First-principles data

TM run on ZrCd3 in Pm-3m, cubic (remark: doubtful: it includes the strain energy of another functional's geometry) finished: ΔHf = -0.13 eV per atom
WC run on Te2SeSO8 in Cm, monoclinic (remark: doubtful: it includes the strain energy of another functional's geometry) finished: ΔHf = -0.94 eV per atom
r2SCAN+rVV10 run on Ba2IrNiZn6 in R-3m, rhombohedral finished: ΔHf = -0.30 eV per atom
PBEsol run on Hf2B3C in Imm2, orthorhombic finished: ΔHf = -0.73 eV per atom